DFT results

cuprous cyanide (CuCN) in P6mm was studied in HSE06+BSE, where its median of the energy distribution of optical transitions equals 3.908 eV.

Within DFT-PBEsol, MgZnC in P4_2/mmc is found to have a median of the energy distribution of optical transitions of 3.609 eV and a total energy with respect to the F-43m-ordered phase of 78.14 meV per atom.